First-principles data

1. polar orthorhombic (Pca21) Hf0.75Zr0.25O2 with Ge on 6.25% of the cation sites, stress-free, one quasi-random Hf23Zr7Ge2O64 cell, uniform polarization reversal with the polar and spacer layers swapping roles: r2SCAN+rVV10 (remark: this method missed its lab check; another path to the same state is lower; real films switch at far lower fields) intrinsic coercive field from the path's steepest slope (forward) 10.2 MV/cm, intrinsic coercive field from the path's steepest slope (backward) 10.7 MV/cm